Relaxed structures from a DFT study of the etch step (*Ge)GeI3 → *GeI + GeI2(g) (GeI2 leaving; once the site has reacted with 2 HI) on Ge(100)-(2×1), with one H on each dimer atom

They can include metastable forms, forms that only their symmetry keeps from distorting, and reference structures, such as a clean host or a free molecule. Many lattices were held, and may come from another functional. Learned potentials proposed many of the starting structures, and made any amorphous part.

A slab (56 Ge, 25 H and 3 I atoms), relaxed in r2SCAN+rVV10 with the first 32 atoms held:
84
Lattice="11.3135 0 0 0 11.3135 0 0 0 27.5" pbc="T T F"
H 3.677 0.849 6.007
H 9.331 0.846 6
H 4.808 1.98 6.007
H 10.467 1.982 6
H 0.846 3.674 6
H 6.505 3.677 6.007
H 1.982 4.811 6
H 7.637 4.808 6.007
H 3.674 6.503 6
H 9.334 6.505 6.007
H 4.811 7.639 6
H 10.465 7.637 6.007
H 0.849 9.334 6.007
H 6.503 9.331 6
H 1.98 10.465 6.007
H 7.639 10.467 6
Ge 2.828 0 6.937
Ge 8.485 0 6.937
Ge 0 2.828 6.937
Ge 5.657 2.828 6.937
Ge 2.828 5.657 6.937
Ge 8.485 5.657 6.937
Ge 0 8.485 6.937
Ge 5.657 8.485 6.937
Ge 1.414 1.414 8.352
Ge 7.071 1.414 8.352
Ge 4.243 4.243 8.352
Ge 9.899 4.243 8.352
Ge 1.414 7.071 8.352
Ge 7.071 7.071 8.352
Ge 4.243 9.899 8.352
Ge 9.899 9.899 8.352
Ge 5.668 0.016 9.777
Ge 11.29 0.02 9.757
Ge 2.836 2.847 9.773
Ge 8.495 2.804 9.765
Ge 0.031 5.636 9.757
Ge 5.62 5.676 9.765
Ge 2.851 8.444 9.755
Ge 8.466 8.501 9.758
Ge 7.053 4.243 11.1
Ge 9.908 7.062 11.086
Ge 1.418 9.885 11.067
Ge 9.896 1.416 11.249
Ge 4.271 1.471 11.184
Ge 1.443 4.241 11.244
Ge 7.056 9.904 11.221
Ge 4.22 7.047 11.277
Ge 8.493 5.63 12.432
Ge 0.006 8.479 12.449
Ge 2.839 11.281 12.438
Ge 5.708 2.91 12.63
Ge 0.033 2.833 12.671
Ge 5.636 8.499 12.665
Ge 8.465 11.301 12.683
Ge 2.784 5.664 12.796
Ge 1.446 1.265 13.949
Ge 7.148 7.028 13.891
Ge 9.865 4.303 13.956
Ge 9.943 9.804 13.964
Ge 4.146 9.937 14.009
Ge 7.032 1.443 14.071
Ge 1.281 7.162 14.079
Ge 4.164 4.102 14.204
H 6.298 5.986 14.652
Ge 8.939 7.976 15.222
Ge 0.468 10.766 15.249
Ge 5.144 0.441 15.289
Ge 3.28 2.091 15.313
Ge 10.672 6.21 15.261
Ge 2.263 9.034 15.303
Ge 8.414 2.976 15.367
H 7.509 4.013 16.052
H 9.219 2.244 16.459
Ge 4.605 5.061 16.577
H 5.493 0.028 16.734
H 10.853 5.844 16.746
H 8.581 8.393 16.662
H 0.086 11.202 16.681
H 2.829 2.344 16.76
H 2.625 8.708 16.763
I 5.585 7.327 17.318
I 2.206 5.284 17.448
I 5.591 3.342 18.23

A slab (56 Ge, 25 H and 3 I atoms), relaxed in r2SCAN+rVV10 with the first 32 atoms held:
84
Lattice="11.3135 0 0 0 11.3135 0 0 0 27.5" pbc="T T F"
H 3.677 0.849 6.007
H 9.331 0.846 6
H 4.808 1.98 6.007
H 10.467 1.982 6
H 0.846 3.674 6
H 6.505 3.677 6.007
H 1.982 4.811 6
H 7.637 4.808 6.007
H 3.674 6.503 6
H 9.334 6.505 6.007
H 4.811 7.639 6
H 10.465 7.637 6.007
H 0.849 9.334 6.007
H 6.503 9.331 6
H 1.98 10.465 6.007
H 7.639 10.467 6
Ge 2.828 0 6.937
Ge 8.485 0 6.937
Ge 0 2.828 6.937
Ge 5.657 2.828 6.937
Ge 2.828 5.657 6.937
Ge 8.485 5.657 6.937
Ge 0 8.485 6.937
Ge 5.657 8.485 6.937
Ge 1.414 1.414 8.352
Ge 7.071 1.414 8.352
Ge 4.243 4.243 8.352
Ge 9.899 4.243 8.352
Ge 1.414 7.071 8.352
Ge 7.071 7.071 8.352
Ge 4.243 9.899 8.352
Ge 9.899 9.899 8.352
Ge 5.667 0.019 9.78
Ge 11.289 0.019 9.758
Ge 2.839 2.846 9.771
Ge 8.496 2.802 9.764
Ge 0.032 5.637 9.757
Ge 5.621 5.675 9.764
Ge 2.852 8.445 9.756
Ge 8.464 8.502 9.76
Ge 7.055 4.243 11.096
Ge 9.91 7.062 11.088
Ge 1.418 9.885 11.067
Ge 4.269 1.473 11.188
Ge 1.446 4.24 11.239
Ge 7.055 9.906 11.224
Ge 9.895 1.415 11.25
Ge 4.224 7.049 11.276
Ge 8.493 5.629 12.43
Ge 0.007 8.478 12.45
Ge 2.834 11.283 12.436
Ge 5.711 2.914 12.632
Ge 0.037 2.834 12.666
Ge 5.636 8.501 12.671
Ge 8.461 11.304 12.688
Ge 2.78 5.668 12.789
Ge 1.442 1.265 13.947
Ge 7.149 7.024 13.891
Ge 9.869 4.303 13.951
Ge 9.94 9.803 13.962
Ge 4.143 9.942 14.006
Ge 7.029 1.45 14.079
Ge 1.28 7.162 14.08
Ge 4.161 4.11 14.199
H 6.305 5.971 14.647
Ge 8.941 7.972 15.221
Ge 0.461 10.77 15.246
Ge 5.136 0.446 15.29
Ge 3.273 2.099 15.308
Ge 10.674 6.204 15.263
Ge 2.26 9.038 15.3
Ge 8.478 2.927 15.373
H 7.668 3.923 16.215
H 9.36 2.1 16.332
Ge 4.613 5.063 16.574
H 5.482 0.025 16.733
H 10.858 5.84 16.747
H 8.587 8.389 16.661
H 0.074 11.214 16.676
H 2.812 2.357 16.752
H 2.63 8.704 16.757
I 5.626 7.307 17.323
I 2.223 5.307 17.461
I 5.594 3.328 18.215

A slab (56 Ge, 25 H and 3 I atoms), relaxed in r2SCAN+rVV10 with the first 32 atoms held:
84
Lattice="11.3135 0 0 0 11.3135 0 0 0 27.5" pbc="T T F"
H 3.677 0.849 6.007
H 9.331 0.846 6
H 4.808 1.98 6.007
H 10.467 1.982 6
H 0.846 3.674 6
H 6.505 3.677 6.007
H 1.982 4.811 6
H 7.637 4.808 6.007
H 3.674 6.503 6
H 9.334 6.505 6.007
H 4.811 7.639 6
H 10.465 7.637 6.007
H 0.849 9.334 6.007
H 6.503 9.331 6
H 1.98 10.465 6.007
H 7.639 10.467 6
Ge 2.828 0 6.937
Ge 8.485 0 6.937
Ge 0 2.828 6.937
Ge 5.657 2.828 6.937
Ge 2.828 5.657 6.937
Ge 8.485 5.657 6.937
Ge 0 8.485 6.937
Ge 5.657 8.485 6.937
Ge 1.414 1.414 8.352
Ge 7.071 1.414 8.352
Ge 4.243 4.243 8.352
Ge 9.899 4.243 8.352
Ge 1.414 7.071 8.352
Ge 7.071 7.071 8.352
Ge 4.243 9.899 8.352
Ge 9.899 9.899 8.352
Ge 5.665 0.01 9.748
Ge 11.284 0.025 9.762
Ge 2.835 2.846 9.771
Ge 8.499 2.806 9.764
Ge 0.027 5.637 9.772
Ge 5.625 5.68 9.767
Ge 2.852 8.45 9.756
Ge 8.471 8.485 9.762
Ge 7.056 4.243 11.099
Ge 9.874 7.026 11.128
Ge 1.408 9.881 11.067
Ge 4.262 1.431 11.15
Ge 7.066 9.928 11.179
Ge 9.888 1.422 11.26
Ge 1.461 4.25 11.256
Ge 4.256 7.085 11.276
Ge 11.3 8.474 12.441
Ge 2.811 11.29 12.441
Ge 8.426 5.623 12.519
Ge 5.727 2.838 12.557
Ge 0.003 2.87 12.671
Ge 5.661 8.579 12.652
Ge 8.447 11.286 12.681
Ge 2.837 5.702 12.786
Ge 1.389 1.273 13.932
Ge 7.149 7.147 13.934
Ge 9.83 4.3 14.027
Ge 1.28 7.154 14.048
Ge 9.933 9.791 13.972
Ge 4.141 9.974 14.02
Ge 7.005 1.418 14.081
Ge 4.167 3.98 14.064
H 6.169 6.319 14.77
Ge 0.434 10.784 15.235
Ge 5.078 0.496 15.324
Ge 3.186 2.13 15.287
Ge 10.732 6.181 15.309
Ge 8.993 7.969 15.28
Ge 2.228 9.055 15.254
Ge 8.729 2.582 15.365
H 9.835 1.509 15.533
I 5.603 4.371 16.349
Ge 3.93 6.785 16.61
H 2.771 2.589 16.698
H 8.625 8.385 16.713
H 2.558 8.759 16.75
H 0.094 11.19 16.685
H 5.432 0.127 16.776
H 8.331 3.032 16.778
H 11.108 5.811 16.755
I 5.673 8.249 17.913
I 2.425 5.867 18.539

A slab (56 Ge, 25 H and 3 I atoms), relaxed in r2SCAN+rVV10 with the first 32 atoms held:
84
Lattice="11.3135 0 0 0 11.3135 0 0 0 27.5" pbc="T T F"
H 3.677 0.849 6.007
H 9.331 0.846 6
H 4.808 1.98 6.007
H 10.467 1.982 6
H 0.846 3.674 6
H 6.505 3.677 6.007
H 1.982 4.811 6
H 7.637 4.808 6.007
H 3.674 6.503 6
H 9.334 6.505 6.007
H 4.811 7.639 6
H 10.465 7.637 6.007
H 0.849 9.334 6.007
H 6.503 9.331 6
H 1.98 10.465 6.007
H 7.639 10.467 6
Ge 2.828 0 6.937
Ge 8.485 0 6.937
Ge 0 2.828 6.937
Ge 5.657 2.828 6.937
Ge 2.828 5.657 6.937
Ge 8.485 5.657 6.937
Ge 0 8.485 6.937
Ge 5.657 8.485 6.937
Ge 1.414 1.414 8.352
Ge 7.071 1.414 8.352
Ge 4.243 4.243 8.352
Ge 9.899 4.243 8.352
Ge 1.414 7.071 8.352
Ge 7.071 7.071 8.352
Ge 4.243 9.899 8.352
Ge 9.899 9.899 8.352
Ge 0.013 5.638 9.739
Ge 5.664 0.017 9.786
Ge 11.292 0.022 9.762
Ge 2.829 2.84 9.77
Ge 8.502 2.8 9.769
Ge 5.633 5.68 9.762
Ge 2.859 8.451 9.757
Ge 8.464 8.498 9.764
Ge 7.079 4.26 11.099
Ge 9.912 7.058 11.092
Ge 1.431 9.897 11.074
Ge 4.278 1.486 11.196
Ge 1.393 4.225 11.2
Ge 7.055 9.898 11.232
Ge 9.89 1.403 11.265
Ge 4.248 7.065 11.269
Ge 0 8.498 12.443
Ge 8.518 5.628 12.465
Ge 2.848 11.288 12.461
Ge 5.718 2.952 12.618
Ge 0.018 2.82 12.689
Ge 2.757 5.651 12.661
Ge 5.679 8.485 12.715
Ge 8.454 11.29 12.707
Ge 1.435 1.254 13.975
Ge 9.862 4.288 14.014
Ge 7.229 7.035 13.954
Ge 1.313 7.131 13.992
Ge 9.953 9.795 14.004
Ge 4.204 9.973 14.039
Ge 7.015 1.469 14.061
Ge 4.039 4.104 14.078
H 6.44 6.04 14.811
Ge 2.27 9.022 15.207
Ge 5.122 0.532 15.318
Ge 3.24 2.161 15.294
Ge 10.797 6.167 15.282
Ge 9.041 7.939 15.287
Ge 0.465 10.762 15.276
Ge 8.453 2.882 15.426
I 4.36 5.525 16.249
H 9.373 2.002 16.299
H 7.597 3.76 16.359
H 2.835 2.593 16.713
H 11.216 5.789 16.72
H 8.662 8.326 16.73
H 2.638 8.561 16.72
H 0.096 11.155 16.717
H 5.5 0.196 16.769
I 5.783 8.689 18.041
Ge 3.22 8.653 18.532
I 2.73 11.202 18.754

A slab (55 Ge, 25 H and 1 I atoms), relaxed in r2SCAN+rVV10 with the first 32 atoms held:
81
Lattice="11.3135 0 0 0 11.3135 0 0 0 27.5" pbc="T T F"
H 3.677 0.848 6.007
H 9.331 0.846 6
H 4.808 1.98 6.007
H 10.467 1.982 6
H 0.846 3.674 6
H 6.505 3.677 6.007
H 1.982 4.811 6
H 7.637 4.808 6.007
H 3.674 6.503 6
H 9.334 6.505 6.007
H 4.811 7.639 6
H 10.465 7.637 6.007
H 0.848 9.334 6.007
H 6.503 9.331 6
H 1.98 10.465 6.007
H 7.639 10.467 6
Ge 2.828 0 6.937
Ge 8.485 0 6.937
Ge 0 2.828 6.937
Ge 5.657 2.828 6.937
Ge 2.828 5.657 6.937
Ge 8.485 5.657 6.937
Ge 0 8.485 6.937
Ge 5.657 8.485 6.937
Ge 1.414 1.414 8.352
Ge 7.071 1.414 8.352
Ge 4.243 4.243 8.352
Ge 9.899 4.243 8.352
Ge 1.414 7.071 8.352
Ge 7.071 7.071 8.352
Ge 4.243 9.899 8.352
Ge 9.899 9.899 8.352
Ge 0.015 5.638 9.742
Ge 5.665 0.019 9.787
Ge 11.289 0.022 9.76
Ge 2.829 2.843 9.77
Ge 8.502 2.799 9.768
Ge 5.632 5.678 9.763
Ge 2.857 8.45 9.758
Ge 8.465 8.499 9.762
Ge 7.078 4.256 11.101
Ge 9.913 7.062 11.092
Ge 1.422 9.894 11.072
Ge 4.277 1.49 11.194
Ge 1.397 4.228 11.208
Ge 7.056 9.899 11.23
Ge 9.891 1.404 11.264
Ge 4.242 7.057 11.268
Ge 2.843 11.291 12.443
Ge 8.522 5.625 12.456
Ge 0.002 8.491 12.451
Ge 5.72 2.95 12.628
Ge 0.018 2.821 12.692
Ge 2.753 5.656 12.683
Ge 5.67 8.487 12.698
Ge 8.463 11.286 12.707
Ge 7.223 7.034 13.929
Ge 1.44 1.252 13.969
Ge 9.863 4.294 14.014
Ge 1.318 7.153 14.013
Ge 9.959 9.796 14.011
Ge 4.163 9.949 14.008
Ge 7.024 1.46 14.065
Ge 4.057 4.121 14.107
H 6.433 6.04 14.789
Ge 5.121 0.487 15.284
Ge 3.258 2.149 15.291
Ge 10.794 6.174 15.286
Ge 9.025 7.938 15.279
Ge 2.292 9 15.278
Ge 0.499 10.742 15.267
Ge 8.428 2.914 15.424
H 7.526 3.82 16.288
I 4.342 5.552 16.295
H 9.313 2.079 16.374
H 5.479 0.108 16.739
H 2.858 2.52 16.732
H 11.198 5.794 16.729
H 8.603 8.32 16.714
H 2.657 8.631 16.732
H 0.134 11.167 16.708

A slab (55 Ge, 25 H and 1 I atoms), relaxed in r2SCAN+rVV10 with the first 32 atoms held:
81
Lattice="11.3135 0 0 0 11.3135 0 0 0 27.5" pbc="T T F"
H 3.677 0.849 6.007
H 9.331 0.846 6
H 4.808 1.98 6.007
H 10.467 1.982 6
H 0.846 3.674 6
H 6.505 3.677 6.007
H 1.982 4.811 6
H 7.637 4.808 6.007
H 3.674 6.503 6
H 9.334 6.505 6.007
H 4.811 7.639 6
H 10.465 7.637 6.007
H 0.849 9.334 6.007
H 6.503 9.331 6
H 1.98 10.465 6.007
H 7.639 10.467 6
Ge 2.828 0 6.937
Ge 8.485 0 6.937
Ge 0 2.828 6.937
Ge 5.657 2.828 6.937
Ge 2.828 5.657 6.937
Ge 8.485 5.657 6.937
Ge 0 8.485 6.937
Ge 5.657 8.485 6.937
Ge 1.414 1.414 8.352
Ge 7.071 1.414 8.352
Ge 4.243 4.243 8.352
Ge 9.899 4.243 8.352
Ge 1.414 7.071 8.352
Ge 7.071 7.071 8.352
Ge 4.243 9.899 8.352
Ge 9.899 9.899 8.352
Ge 0.017 5.638 9.741
Ge 5.666 0.018 9.787
Ge 11.289 0.022 9.759
Ge 2.829 2.843 9.77
Ge 8.501 2.799 9.767
Ge 5.632 5.676 9.762
Ge 2.857 8.449 9.757
Ge 8.464 8.499 9.762
Ge 7.075 4.252 11.101
Ge 9.914 7.061 11.09
Ge 1.42 9.892 11.07
Ge 4.275 1.487 11.194
Ge 1.397 4.227 11.21
Ge 7.055 9.896 11.231
Ge 9.891 1.404 11.263
Ge 4.241 7.054 11.266
Ge 0 8.491 12.45
Ge 2.842 11.288 12.442
Ge 8.521 5.623 12.452
Ge 5.716 2.949 12.63
Ge 0.017 2.821 12.693
Ge 2.752 5.657 12.685
Ge 5.667 8.483 12.698
Ge 8.461 11.287 12.703
Ge 7.223 7.032 13.925
Ge 1.441 1.251 13.967
Ge 9.861 4.294 14.013
Ge 1.317 7.154 14.015
Ge 9.959 9.8 14.008
Ge 4.163 9.948 14.008
Ge 7.024 1.461 14.064
Ge 4.057 4.123 14.113
H 6.441 6.029 14.783
Ge 5.121 0.486 15.282
Ge 3.259 2.148 15.292
Ge 10.79 6.176 15.285
Ge 9.022 7.942 15.273
Ge 2.294 8.999 15.281
Ge 0.502 10.741 15.266
Ge 8.452 2.887 15.426
H 9.37 2.017 16.312
I 4.353 5.556 16.3
H 7.586 3.764 16.353
H 5.474 0.101 16.737
H 2.858 2.517 16.733
H 11.186 5.8 16.73
H 8.6 8.323 16.709
H 2.658 8.629 16.735
H 0.134 11.168 16.706
